Calculated properties

| compound | case | method | remark | log10 of the net rate per site in s⁻¹, ignoring competing reactions (250 °C) | log10 of the net rate per site in s⁻¹, ignoring competing reactions (400 °C) | log10 of the net rate per site in s⁻¹, ignoring competing reactions (550 °C) |
|---|---|---|---|---|---|---|
| bare (110) face of tungsten | reaction MoCl5 → MoCl4* + Cl* at a full inhibitor layer of pentanenitrile (bound by BuCN → C5H8N* + ½ H2; 2.7 per nm²), less one molecule per cell,, 1.48 nm² cell, gas at 10 Pa | transition-state theory on r2SCAN+rVV10 | not checked against measurements; from a constrained structure, not a true saddle; other bonds change too; with estimated vibrations | 4.1 | 4.1 | 4.0 |